Calculated properties

PBE0-D3(BJ)/SMD//B3LYP-D4 with 12 explicit outer waters run on acid dissociation [Au(HSO4)(H2O)3]²⁺ ⇌ [Au(SO4)(H2O)3]⁺ + H⁺ in water, ligand, in any protonation state: sulfate (remark: the same calculation in ωB97M-V/SMD missed its lab check; the method's mean absolute error on like measurements is 2.2 log units) finished: dissociation constant (pKa, 25 °C) = -9.5